formula & system & method & remark & spin-up minus spin-down s-electron count in the atomic PAW sphere [electrons] & p contribution to the atom's net spin in its projector augmented-wave (PAW) sphere [electrons] & n$_{d}$↑ − n$_{d}$↓ in the atom's PAW sphere [electrons] \\
\hline
InGaZnO$_{4}$ in the amorphous phase & In atom (neighbours O at 2.09, 2.12, 2.13, 2.18 and 2.27 Å; nearest metal Ga at 3.06 Å; 4.82 Å from the defect) at an O vacancy (charge +1; the missing O was bonded to 3 In and 1 Zn; nearest metals In at 1.8 Å, Zn at 1.9 Å, In at 2.5 Å, In at 2.6 Å and Ga at 3.5 Å) & r2SCAN & a learned potential made the glass; this form is never the stable one in HSE06 & 0.002 & 0.001 & 0.001 \\